Computed values

Ir2BaP2 (No. 139) was studied in DFT (r2SCAN), where its Ba 5d projected DOS at the Fermi level (states/eV per Ba atom) equals 0.68, its Ir 5d projected DOS at the Fermi level (states/eV per Ir atom) equals 0.36 and its P 3p projected DOS at the Fermi level (states/eV per P atom) equals 0.31. Within DFT (r2SCAN), AlMgBi2O6 (No. 14) is found to have a Bi 6s projected DOS at the Fermi level (states/eV per Bi atom) of 0.39, a Bi 6p projected DOS at the Fermi level (states/eV per Bi atom) of 0.025, an Al 3p projected DOS at the Fermi level (states/eV per Al atom) of 0.016 and an O 2p projected DOS at the Fermi level (states/eV per O atom) of 0.51. Mn3Nb5 (No. 123) was studied in DFT (r2SCAN), where its Nb 4d projected DOS at the Fermi level (states/eV per Nb atom) equals 0.39 and its Mn 3d projected DOS at the Fermi level (states/eV per Mn atom) equals 0.38. Within DFT (r2SCAN), ZrPd4As2 (P42/mnm) is found to have a Zr 4d projected DOS at the Fermi level (states/eV per Zr atom) of 1.77, a Pd 4d projected DOS at the Fermi level (states/eV per Pd atom) of 0.53, an As 4s projected DOS at the Fermi level (states/eV per As atom) of 0.058 and an As 4p projected DOS at the Fermi level (states/eV per As atom) of 0.46. Within DFT (r2SCAN), Rh8Mg3Y (No. 160) is found to have an Y 4d projected DOS at the Fermi level (states/eV per Y atom) of 0.17 and a Rh 4d projected DOS at the Fermi level (states/eV per Rh atom) of 1.04. ZnZr2B2 (No. 65) was studied in DFT (r2SCAN), where its Zr 4d projected DOS at the Fermi level (states/eV per Zr atom) equals 0.38, its Zn 3d projected DOS at the Fermi level (states/eV per Zn atom) equals 0.009 and its B 2p projected DOS at the Fermi level (states/eV per B atom) equals 0.081. Within r2SCAN+U, U4BaO10 (No. 139) is found to have a Ba 5d projected DOS at the Fermi level (states/eV per Ba atom) of 0.041, a U 6d projected DOS at the Fermi level (states/eV per U atom) of 0.011, a U 5f projected DOS at the Fermi level (states/eV per U atom) of 0.63 and an O 2p projected DOS at the Fermi level (states/eV per O atom) of 0.038. Within DFT (r2SCAN), InAu6Ge2 (No. 12) is found to have an Au 5d projected DOS at the Fermi level (states/eV per Au atom) of 0.082, an In 5s projected DOS at the Fermi level (states/eV per In atom) of 0.087, an In 5p projected DOS at the Fermi level (states/eV per In atom) of 0.47, a Ge 4s projected DOS at the Fermi level (states/eV per Ge atom) of 0.075 and a Ge 4p projected DOS at the Fermi level (states/eV per Ge atom) of 0.39. Within r2SCAN+rVV10, Sr6P2ON (No. 12) is found to have a Sr 4d projected DOS at the Fermi level (states/eV per Sr atom) of 0.33, a P 3p projected DOS at the Fermi level (states/eV per P atom) of 0.044, an O 2p projected DOS at the Fermi level (states/eV per O atom) of 0.008 and a N 2p projected DOS at the Fermi level (states/eV per N atom) of 0.014. GaZr6C4 (No. 63) was studied in DFT (r2SCAN), where its Zr 4d projected DOS at the Fermi level (states/eV per Zr atom) equals 0.45, its Ga 4s projected DOS at the Fermi level (states/eV per Ga atom) equals 0.012, its Ga 4p projected DOS at the Fermi level (states/eV per Ga atom) equals 0.18 and its C 2p projected DOS at the Fermi level (states/eV per C atom) equals 0.080. Within DFT (r2SCAN), Cu3MgCa2As4 (No. 115) is found to have a Ca 3d projected DOS at the Fermi level (states/eV per Ca atom) of 0.080, a Cu 3d projected DOS at the Fermi level (states/eV per Cu atom) of 0.077, an As 4s projected DOS at the Fermi level (states/eV per As atom) of 0.020 and an As 4p projected DOS at the Fermi level (states/eV per As atom) of 0.19. Within DFT (r2SCAN), ZnNi4Fe (No. 12) is found to have a Fe 3d projected DOS at the Fermi level (states/eV per Fe atom) of 0.58, a Ni 3d projected DOS at the Fermi level (states/eV per Ni atom) of 0.99 and a Zn 3d projected DOS at the Fermi level (states/eV per Zn atom) of 0.022.